DFT results

tetragonal barium titanium oxide, As_O, on the 1b site with 2 Ti neighbours at a mean 2.05 Å, with the pure elements as reservoirs
functional: HSE06
remark: the perfect host is probably unstable at 0 K; not checked against measurements
formation energy with Fermi level in mid gap: 6.01 eV
most stable charge with Fermi level in mid gap: 3 e
formation energy with Fermi level at valence band top (charge +3): 0.96 eV
formation energy with Fermi level at valence band top (charge +1): 5.87 eV
formation energy with Fermi level at valence band top (charge -1): 10.80 eV

LiNbO3-type lithium metatantalate, Cᵢ, with the pure elements as reservoirs
functional: rev-vdW-DF2 with HSE06 band edges
remark: a lower state may be missing; not checked against measurements
formation energy with Fermi level in mid gap: 1.46 eV
most stable charge with Fermi level in mid gap: 4 e

wurtzite cadmium(II) sulfide (P6₃mc, no. 186), Crᵢ, with the pure elements as reservoirs
functional: r²SCAN+rVV10 with HSE06 band edges
remark: a lower state may be missing; not checked against measurements
formation energy with Fermi level in mid gap: 0.87 eV
most stable charge with Fermi level in mid gap: 2 e

hafnon (hafnium(IV) silicate), Zn_Si, with the pure elements as reservoirs
functional: HSE06
remark: not checked against measurements
formation energy with Fermi level in mid gap: 5.99 eV
most stable charge with Fermi level in mid gap: -2 e
formation energy with Fermi level at valence band top (charge -1): 11.57 eV
formation energy with Fermi level at valence band top (charge -2): 13.20 eV

α-arsenic(III) selenide, C_Se, on the 4e site with 2 As neighbours at a mean 2.41 Å, with the pure elements as reservoirs
functional: r²SCAN+rVV10 with HSE06 band edges
remark: a lower state may be missing; not checked against measurements
formation energy with Fermi level in mid gap: 3.09 eV
most stable charge with Fermi level in mid gap: 0.00 e

monoclinic HfO2 (P21/c), Mn on Hf's site, with the pure elements as reservoirs
functional: r²SCAN with HSE06 band edges
remark: not checked against measurements
formation energy with Fermi level in mid gap: 6.07 eV
most stable charge with Fermi level in mid gap: -1 e

ferroelectric lithium metaniobate, As_Nb, with the pure elements as reservoirs
functional: HSE06
remark: a hybrid suits this metal reservoir poorly; not checked against measurements
formation energy with Fermi level in mid gap: 6.25 eV
most stable charge with Fermi level in mid gap: 0.00 e
formation energy with Fermi level at valence band top (charge +4): 0.56 eV
formation energy with Fermi level at valence band top (charge +2): 3.39 eV
formation energy with Fermi level at valence band top (charge 0): 6.25 eV
formation energy with Fermi level at valence band top (charge -2): 13.44 eV

magnesium monoxide (MgO), P_Mg, with the pure elements as reservoirs
functional: rev-vdW-DF2 with HSE06 band edges
remark: not checked against measurements
formation energy with Fermi level in mid gap: 5.67 eV
most stable charge with Fermi level in mid gap: 1 e

zinc-blende Ge0.5Si0.5 (F-43m), erbium on the germanium site, using elemental reference phases for the atomic chemical potentials
functional: HSE06
remark: the guest's 4f shell is frozen; not checked against measurements
formation energy with Fermi level in mid gap: 2.22 eV
most stable charge with Fermi level in mid gap: -1 e
formation energy with Fermi level at valence band top (charge -1): 2.77 eV

sinoite (disilicon dinitride oxide), Ti_Si, with the pure elements as reservoirs
functional: rev-vdW-DF2 with HSE06 band edges
remark: not checked against measurements
formation energy with Fermi level in mid gap: 0.12 eV
most stable charge with Fermi level in mid gap: 0.00 e

α-tin(II) oxide, Bi_Sn, with the pure elements as reservoirs
functional: rev-vdW-DF2 with HSE06 band edges
remark: an unsure finite-size correction; not checked against measurements
formation energy with Fermi level in mid gap: 1.30 eV
most stable charge with Fermi level in mid gap: 1 e

ZnInGaO4 (R3m), Ca on In's site, with the pure elements as reservoirs
functional: r²SCAN with HSE06 band edges
remark: not checked against measurements
formation energy with Fermi level in mid gap: -1.31 eV
most stable charge with Fermi level in mid gap: -1 e